{"formula": "amorphous HfO2 surface with an OH density of 6.7 nm⁻²", "case": "reaction Hf(NEtMe)4 → HfC12H32N4(H)* (in which the surface's O-H bond parts, with what it took from the surface in brackets; Hf(NEtMe)4 = tetrakis(ethylmethylamido)hafnium) at a full inhibitor layer of trimethoxy(propyl)silane (bound by Si(nPr)(OMe)3 + H* → SiC5H13O2* + CH4O; 2.5 per nm²), less one molecule per cell,, 1.19 nm² periodic slab, gas held at 10 Pa", "xc": "transition-state theory on r2SCAN+rVV10", "remark": "not checked against measurements; crowded by its periodic images; one patch of a glass that a learned potential made; the product can fall back, so it assumes a further step that takes 1 s; with estimated vibrations", "log10 of the net rate per site in s⁻¹, ignoring competing reactions (150 °C)": -9.9, "log10 of the net rate per site in s⁻¹, ignoring competing reactions (250 °C)": -11.5, "log10 of the net rate per site in s⁻¹, ignoring competing reactions (350 °C)": -12.6}
{"formula": "low-cristobalite SiO2(101) carrying 4.9 Si-H moieties per nm²", "case": "reaction Si-H* + Hf(NEtMe)4 → Si-Hf(NEtMe)3* + HNEtMe (Hf(NEtMe)4 = tetrakis(ethylmethylamido)hafnium), 1.63 nm² periodic slab, gas held at 10 Pa", "xc": "transition-state theory on HSE06-D3(BJ)//r2SCAN+rVV10", "remark": "r2SCAN+rVV10 missed its lab check on sticking probabilities; with estimated vibrations", "log10 of the net rate per site in s⁻¹, ignoring competing reactions (150 °C)": -12.7, "log10 of the net rate per site in s⁻¹, ignoring competing reactions (250 °C)": -11.5, "log10 of the net rate per site in s⁻¹, ignoring competing reactions (350 °C)": -10.6, "log10 of the net rate per site in s⁻¹, ignoring competing reactions (450 °C)": -10.0}
{"formula": "bare TiN(100) slab", "case": "reaction Ru(tmm)(CO)3 → Ru(tmm)(CO)2* + CO* (Ru(tmm)(CO)3 = tricarbonyl(trimethylenemethane)ruthenium) at a full inhibitor layer of pentanenitrile (bound by BuCN → C5H8N* + ½ H2; 2.8 per nm²), 1.78 nm² periodic slab, gas held at 10 Pa", "xc": "transition-state theory on optB88-vdW//r2SCAN+rVV10", "remark": "not checked against measurements; from a constrained structure, not a true saddle; its electronic state is in doubt; with estimated vibrations", "Arrhenius activation energy of the reaction from the adsorbed state (250 °C) [eV]": 1.47, "log10 of the rate constant of the reaction from the adsorbed state in s⁻¹ (250 °C)": -1.1, "log10 of the forward rate per site in s⁻¹, ignoring the reverse reaction (250 °C)": -6.5}
{"formula": "clean W(110)", "case": "reaction SiH2I2 → SiH2I* + I* at a full inhibitor layer of butanethiol (bound by BuSH → C4H9S* + ½ H2; 6.1 per nm²), less one molecule per cell,, 1.48 nm² periodic slab, gas held at 10 Pa", "xc": "transition-state theory on rev-vdW-DF2//r2SCAN+rVV10", "remark": "not checked against measurements; a product has no bond to the surface, and might desorb; from a constrained structure, not a true saddle; other bonds change too; the inhibitors move aside, over an unknown barrier; the reference layer relaxed to a lower form; the top may be a constrained point on the way into the layer; with estimated vibrations", "log10 of the net rate per site in s⁻¹, ignoring competing reactions (250 °C)": -1.9, "log10 of the net rate per site in s⁻¹, ignoring competing reactions (400 °C)": -1.7, "log10 of the net rate per site in s⁻¹, ignoring competing reactions (550 °C)": -1.5}
{"formula": "bare Ru(0001)", "case": "reaction RuO4 → RuO3* + O* at a full inhibitor layer of (dimethylamino)dimethyl(octyl)silane (bound by SiMe2(nOct)(NMe2) → SiC12H28N* + ½ H2; 1.9 per nm²), 1.57 nm² cell, gas at 10 Pa", "xc": "transition-state theory on rev-vdW-DF2//r2SCAN+rVV10", "remark": "not checked against measurements; an unconfirmed saddle; its electronic state is in doubt; the adsorbed precursor is ionized, so this holds only at about one per cell; with estimated vibrations", "log10 of the net rate per site in s⁻¹, ignoring competing reactions (150 °C)": 4.3, "log10 of the net rate per site in s⁻¹, ignoring competing reactions (250 °C)": 4.3, "log10 of the net rate per site in s⁻¹, ignoring competing reactions (350 °C)": 4.2}
{"formula": "clean Mo(110)", "case": "H2 adsorbed on a full inhibitor layer of pivalic acid (bound by tBuCOOH → C5H9O* + O* + ½ H2; 2.6 per nm²), 1.54 nm² periodic slab, gas held at 10 Pa", "xc": "transition-state theory on optB88-vdW//r2SCAN+rVV10", "remark": "r2SCAN+rVV10 missed its lab check on layers' densities and losses", "log10 of the equilibrium fractional coverage by the intact molecule, ignoring reactions (250 °C)": -7.7}